formula & space group & system & method & result & experimental value \\
\hline
Ti$_{3}$C & Immm & - & r2SCAN & density 4.42 g/cm³; energy above competing phases 79 meV/atom; cohesive energy 5.89 eV/atom; states at Fermi level 0.90 per eV per atom & - \\
SnAlGaCdAs$_{4}$(211) surface & I-4 & - & r2SCAN & surface energy 0.7 J/m² & - \\
SnBa$_{2}$S$_{4}$(010) surface & P2$_{1}$/c & - & r2SCAN+rVV10 & surface energy 0.5 J/m² & - \\
Be$_{31}$La$_{2}$Si$_{2}$ & P-3 & - & r2SCAN & energy above competing phases 42 meV/atom; states at Fermi level 0.16 per eV per atom & - \\
GaCo$_{3}$Y$_{2}$ & R-3m & - & r2SCAN & energy of formation -0.3 eV per atom & - \\
Cs2Mo3Te4 & Pm-3m & - & r2SCAN, harmonic & lowest optical phonon at Γ (negative if imaginary) by r2SCAN 30 cm⁻¹; highest phonon at Γ without the LO shift by r2SCAN 291 cm⁻¹; lowest phonon among the waves that double the cell (negative if imaginary) by r2SCAN 18 cm⁻¹; most imaginary phonon (negative, or 0 if there is none) by r2SCAN 0 cm⁻¹; top of the phonon spectrum by r2SCAN 293 cm⁻¹; mean phonon frequency by r2SCAN 131 cm⁻¹ & - \\
CdAg$_{2}$GeS$_{4}$(010) surface & Pc & - & r2SCAN+rVV10 & surface energy 0.4 J/m² & - \\
orthorhombic lanthanum scandate & - & Zr incorporated on the Sc sublattice & the study of a defect in HSE06 (with r2SCAN's lattice and size correction) & Zr's donor level below the conduction-band bottom, by HSE06 0.48 eV; defect's deepest level by HSE06, from the nearer band edge 0.48 eV & - \\
AlGaTiGe & P4/nmm & - & LDA & net moment 0.0 μB per atom & - \\
silicon (Si) & C2/m & - & r2SCAN & mean surface energy of the equilibrium shape 0.73 J/m²; share of the equilibrium shape on its main form of face 65 %; flatness of the equilibrium shape 3.44; elongation of the equilibrium shape 1.04; sphericity of the equilibrium shape 0.70; formation energy of a 5 nm particle 0.263 eV per atom & Si (Fd-3m): surface energy 1.24 J/m² (single crystal, solid-vapour) \\
BiCs$_{3}$S$_{3}$ & P2$_{1}$3 & - & r2SCAN+rVV10 & bulk modulus 14 GPa & - \\
TaLiSiO$_{5}$ & Pnma & - & HSE06 & calculated band gap 5.8 eV & - \\